DFT results

tetragonal CoMnScTa (P4mm), (110) slab, 10.8 Å film; DFT (r2SCAN) (remark: doubtful); density of states within about 0.2 eV of the Fermi energy: 0.935 states/eV per atom
trigonal BiInNSc (P3m1), (11$\bar{2}$0) slab, 5.3 Å film; DFT (PBE) (remark: doubtful: the cells may differ in a second way, such as a distortion that only some of them made, so their differences needn't come from the stated change); density of states within about 0.2 eV of the Fermi energy: 0.287 states/eV per atom
monoclinic NiPdSi$_2$ (P2$_1$/m), (001) slab, 11.9 Å film; DFT (PBE); density of states within about 0.2 eV of the Fermi energy: 0.436 states/eV per atom
orthorhombic ordered NiGe$_{0.5}$Si$_{0.5}$ (Pmc2$_1$), (010) slab, 5.6 Å film; DFT-LDA; density of states within about 0.2 eV of the Fermi energy: 0.625 states/eV per atom